Q: What does r2SCAN on HSE06 geometries give for F on O's site next to N on O's site in θ-Al2O3 (C2/m) (charge +1, spin 1/2, on the O site with 3 Al at a mean 1.83 Å and the O site with 3 Al at a mean 1.79 Å, about C1 symmetry, nucleus: Al with 3 O at 1.75 to 1.79 Å and 1 N at 1.84 Å, 1.84 Å from the atom with the most spin) (remark: the isotropic part lacks core polarization)?
A: The isotropic component of the aluminum-27 hyperfine interaction is -34.7 MHz and the ²⁷Al anisotropic hyperfine constant b (A∥ = a + 2b) is 0.65 MHz.

Task: estimate the r2SCAN on HSE06 geometries result for the (V<sub>Al</sub>–Y<sub>Al</sub>) defect complex in wurtzite AlN (charge -1, spin 1, about Cs symmetry, nucleus: Al with 4 N at 1.86 to 1.89 Å, 1.86 Å from the atom with the most spin, mean of 2 alike) (remark: the isotropic part lacks core polarization).
Answer: isotropic component of the aluminum-27 hyperfine interaction -14.1 MHz and ²⁷Al anisotropic hyperfine constant b (A∥ = a + 2b) 0.32 MHz